Calculated properties

LDA run on CaLaAgS3 (P2_1/m) finished: average volume per atom = 22.1 Å³/atom
WC run on CaPbSe2 (P4/mmm) finished: formation energy from the elements = -1.38 eV per atom
HSE06 run on ordered VW0.5Mo0.5 (Fm-3m), P = 6 GPa finished: minimum optical phonon frequency ω_min at the Γ point (imaginary modes negative) = 193.4 cm^-1
PBEsol run on In4N2PSb (P3m1) finished: minimum optical phonon frequency ω_min at the Γ point (imaginary modes negative) = 22.75 cm^-1
SevenNet-0+D3(BJ) (machine-learned potential) run on SrMgPO4F (C2/c) finished: bulk modulus B = 93 GPa
PBEsol run on TaO (Fm-3m), on the lattice of TaC finished: calculated band-gap energy = 0.00 eV
PBEsol run on V6RhNi (Pm-3) finished: mean density of states in a window of roughly ±0.2 eV centred on E_F = 1.013 states/eV per atom, Hill shear modulus = 106.6 GPa, E_VRH = 276.5 GPa, C11 = 411.3 GPa, C12 = 134.7 GPa, C44 = 89.47 GPa
r2SCAN+D3(BJ)-ATM run on NaLiH4O2BrI (Pm) finished: effective mass of electrons = 0.37 m_0
r2SCAN run on ordered MgTe0.5S0.5 (Cm) finished: ε_s = 7.1
r2SCAN run on CaGaAlSe2S2 (P21), +1.6% biaxial strain in the (010) plane, other dimensions held finished: ε_s = 9.7
optPBE-vdW run on AgCuHgSnTe4 (I-4) finished: average volume per atom = 33.6 Å³/atom
r2SCAN+SOC run on TiAg5 (P-62m) finished: formation energy from the elements = 0.09 eV per atom